Simulation summary

- bare β-Si3N4(10-10), P atom (bonded to 3 H, and to Si of the surface) of intact adsorbed PH3, coverage 0.76 per nm²: r²SCAN+rVV10 P–H bond length 1.40 Å, P–Si bond length to the surface 2.34 Å, height relative to the topmost heavy atom of the surface before adsorption 2.6 Å